* monoclinic ordered ZrIrAl1.5Ga0.5 (Cm, monoclinic), +2% biaxial strain in the (010) plane: LDA N(E) within ~0.2 eV of E_F 0.457 states/eV per atom
* rhombohedral Cu3Se2 (R32, rhombohedral), at 16 GPa: r2SCAN+SOC N(E) within ~0.2 eV of E_F 0.740 states/eV per atom
* Ti2Ta2W2C3 (C2/m): r2SCAN (remark: doubtful) N(E) within ~0.2 eV of E_F 0.253 states/eV per atom
* Cd4CuO5 (I4/m): SCAN+rVV10 N(E) within ~0.2 eV of E_F 0.082 states/eV per atom, DOS spin polarization near E_F -87.33 %, maximum site-projected spin moment 0.685 μB
* cubic HfWMn4 (F-43m, cubic), +4.5% uniaxial strain along [111]: LDA (remark: doubtful: the average over energy may be far from the value at the Fermi level itself, and can even change the other way) N(E) within ~0.2 eV of E_F 1.615 states/eV per atom
* MoNi5 (P-62m), at 5 GPa: OFR2 N(E) within ~0.2 eV of E_F 1.125 states/eV per atom
* hexagonal MoAu5 (P-62m, hexagonal), +2% biaxial strain in the (0001) plane: HSE06 (remark: doubtful: the cells may be in different spin or electronic states, so their differences needn't come from the stated change) N(E) within ~0.2 eV of E_F 0.387 states/eV per atom, DOS spin polarization near E_F -4.58 %, maximum site-projected spin moment 2.835 μB, elastic strain energy -5.274 meV/atom, mean biaxial stress (tension positive) 0.056 GPa
* Nb6WSi (Pm-3), on the lattice of V6WSi: r2SCAN N(E) within ~0.2 eV of E_F 0.509 states/eV per atom, Voigt–Reuss–Hill shear modulus 147.4 GPa, Young's modulus (Voigt–Reuss–Hill average) 399.5 GPa, C11 742.9 GPa, C12 318.7 GPa, C44 115.1 GPa
* cubic Co7Si (Fm-3m, cubic): optB86b-vdW N(E) within ~0.2 eV of E_F 1.286 states/eV per atom, DOS spin polarization near E_F -64.85 %, maximum site-projected spin moment 1.548 μB
* orthorhombic Hf2ZrVN4 (Pmmm, orthorhombic), at 3 GPa: HISS N(E) within ~0.2 eV of E_F 0.200 states/eV per atom, DOS spin polarization near E_F 3.20 %, maximum site-projected spin moment 2.224 μB
* orthorhombic Zr2NiAu (Pmc21, orthorhombic): mBEEF N(E) within ~0.2 eV of E_F 0.914 states/eV per atom
* cubic MnNbCo4 (F-43m, cubic): LDA N(E) within ~0.2 eV of E_F 1.204 states/eV per atom, DOS spin polarization near E_F -45.80 %, maximum site-projected spin moment 3.125 μB
* trigonal AlGeSb (P-3m1, trigonal): rev-vdW-DF2 N(E) within ~0.2 eV of E_F 0.078 states/eV per atom
* monoclinic La3Ru2Ge3 (C2/m, monoclinic), +1% biaxial strain in the (010) plane: r2SCAN+D3(BJ) N(E) within ~0.2 eV of E_F 0.487 states/eV per atom, elastic strain energy 2.018 meV/atom, mean biaxial stress (tension positive) 1.350 GPa
* cubic Nb3Ir (Pm-3n, cubic), -2.4% biaxial strain in the (111) plane: vdW-DF2 N(E) within ~0.2 eV of E_F 0.747 states/eV per atom
* orthorhombic Zr3NbCN2 (Imm2, orthorhombic): PBEsol N(E) within ~0.2 eV of E_F 0.468 states/eV per atom
* cubic FeNi3S4 (P-43m, cubic): LDA N(E) within ~0.2 eV of E_F 0.732 states/eV per atom, maximum site-projected spin moment 0.002 μB
* V3Pt (Pm-3m): r2SCAN N(E) within ~0.2 eV of E_F 1.520 states/eV per atom, Fermi velocity averaged over the Fermi surface 2.791 10⁵ m/s
* tetragonal VNi2Al (P4/mmm, tetragonal), +2% biaxial strain in the (001) plane: MS-PBEl N(E) within ~0.2 eV of E_F 0.931 states/eV per atom, Fermi velocity averaged over the Fermi surface 3.227 10⁵ m/s, elastic strain energy 3.419 meV/atom, mean biaxial stress (tension positive) 2.467 GPa
* orthorhombic ordered Ti2PdSi1.5Ge0.5 (Amm2, orthorhombic): r2SCAN N(E) within ~0.2 eV of E_F 0.495 states/eV per atom
* monoclinic Ti3S4Te2 (C2/m, monoclinic), on the lattice of Hf3S4Te2: rVV10 (remark: doubtful: the average over energy may be far from the value at the Fermi level itself, and can even change the other way) N(E) within ~0.2 eV of E_F 0.505 states/eV per atom
* tetragonal PtPd2In (P4/mmm, tetragonal): r2SCAN N(E) within ~0.2 eV of E_F 0.752 states/eV per atom, Fermi velocity averaged over the Fermi surface 3.932 10⁵ m/s, Voigt–Reuss–Hill shear modulus 53.01 GPa, Young's modulus (Voigt–Reuss–Hill average) 144.8 GPa, C11 223.2 GPa, C12 157.7 GPa
* trigonal HfTaSnSe6 (P3m1, trigonal): SCAN N(E) within ~0.2 eV of E_F 0.271 states/eV per atom
* tetragonal HfPd6Sn (P4/mmm, tetragonal): LDA N(E) within ~0.2 eV of E_F 0.182 states/eV per atom